Computed values

ScInN2 (P3m1) by PET-MAD-S 1.6 (machine-learned potential) => lowest ω$_{opt}$(Γ) (< 0 if imaginary) 128.4 cm^-1
LiNiBC (P4/nmm) by GGA-PBEsol (remark: doubtful: the cell is unstable against strain in DFT) => C11 56.67 GPa, C12 116.3 GPa, C13 69.00 GPa, C33 79.37 GPa, C44 -72.31 GPa
Mo2AsSb (P-6m2) by PET-OMAD-S (machine-learned potential) => C44 138.7 GPa, ν$_{VRH}$ 0.281, aggregate compressional wave velocity V$_P$ 5.489 km s⁻¹, transverse sound velocity v$_t$ of the polycrystalline aggregate 3.031 km s⁻¹, θ$_D$^el 388.7 K
CdSnSeTe (P3m1), at the lattice parameters of CdZnSeTe by HSEsol => computed VBM–CBM gap 0.00 eV